When SrPbZr<sub>3</sub>O<sub>8</sub> (Cm) is calculated with LC-ωPBE, the theoretical band gap is 10.05 eV.